Computed values

Calculations on the O adatom on the (110) surface of nickel monoaluminide (Pm-3m, No. 221) (unreconstructed, with the step along [1-11], on the vicinal (5 4 -1) surface with terraces 10.5 Å wide, one O per 9.9 Å of step, with O in the terrace's middle, bonded to 2 Al of the terrace and 1 Ni of the terrace) with DFT-PBEsol yield a height above the unrelaxed terrace (the lower of its 2 distinct values) of 1.11 Å, a height above the unrelaxed terrace (the higher of its 2 distinct values) of 1.12 Å, a shortest O-Al distance (the lower of its 2 distinct values) of 1.80 Å and a shortest O-Al distance (the higher of its 2 distinct values) of 1.81 Å. Calculations on a Gd-on-Si substitution (Gd_Si) in β-silicon nitride (P63/m, No. 176) (with the pure elements as reservoirs) with DFT-HSE06 (remark: the guest's 4f shell is frozen; not checked against measurements) yield a formation energy with Fermi level at valence band top (charge -3) of 16.45 eV. Calculations on interstitial Zn in α-Ga2O3 (R-3c) (charge +2, no free-carrier scattering, 1e20 defects/cm³, averaged over directions) with r2SCAN + T-matrix and Boltzmann transport (remark: this method missed its lab check on dopants that give free carriers; the defect's scattering is probably a little low) yield a lattice thermal conductivity at 200 K of 20.1 W/(m K), a lattice thermal conductivity at 400 K of 10.0 W/(m K) and a lattice thermal conductivity at 600 K of 6.83 W/(m K). Calculations on an ordered monolayer of the alcohol C10H5F17O (R-OH → RO* + ½ H2, R = 1H,1H,2H,2H-perfluorodecyl) on clean nickel (111) surface (3.21 molecules per nm², 1 per cell) with rev-vdW-DF2 (remark: this kind of calculation missed its lab check; such tilts were far too large) yield a tilt of the tails from the surface normal of 44 degrees.